1. α-AlB₄Lu, r2SCAN cell and atomic positions, with b > a > c: r2SCAN + Boltzmann transport with a constant mean free path (remark: this method missed its lab check; the mean Hall coefficient's sign depends on the scattering that is assumed; the bands' parts of the mean Hall coefficient nearly cancel, so unequal scattering could change even its sign; so anisotropic that a polycrystal's value can lie far from the mean) ordinary low-field Hall coefficient RH for B ∥ a at 295 K (negative for electrons) 5.75 ×10⁻¹⁰ m³/C, weak-field ordinary Hall coefficient at 295 K with the magnetic field along the b axis -1.37 ×10⁻¹⁰ m³/C, normal Hall coefficient at 295 K in a weak magnetic field parallel to c (negative for n-type conduction) -4.09 ×10⁻¹⁰ m³/C, orientationally averaged weak-field ordinary Hall coefficient at 295 K 0.099 ×10⁻¹⁰ m³/C
2. amorphous HfO₂ with 6.7 OH/nm², HfCl4 adsorbed on a full inhibitor layer of benzenethiol (bound by PhSH + OH* → C6H5S* + H2O; 4.2 per nm²), 1.19 nm² surface unit cell, gas-phase pressure of 10 Pa: transition-state theory on ωB97M-V//r2SCAN+rVV10 (remark: not checked against measurements; one patch of a glass that a learned potential made; with estimated vibrations) lg θeq for molecular adsorption at 250 °C, with no reactions considered -7.0
3. nickel vacancy defect in the amorphous phase of Ni₅₀Ta₅₀, averaged over the different sites: PBEsol on r2SCAN geometries (remark: not checked against measurements; a learned potential made the glass; only 2 sites gave a value; sites were chosen for an easy hop of the host's atom) Ni vacancy formation energy, bulk nickel reference 1.25 eV
4. AlTi (space group P4/mmm), isolated 0.42 nm thick (110) slab, indices of the four-atom cell, 3 atomic layers, both faces Al-terminated, 300 K, current along [001]: r²SCAN (remark: not checked against measurements) ballistic Landauer conductance per unit width at μ − EF = -0.2 eV 3.95 G₀/nm, ballistic Landauer conductance per unit width at μ − EF = -0.1 eV 3.13 G₀/nm, ballistic Landauer conductance per unit width at μ − EF = +0.1 eV 3.10 G₀/nm, ballistic Landauer conductance per unit width at μ − EF = +0.2 eV 3.10 G₀/nm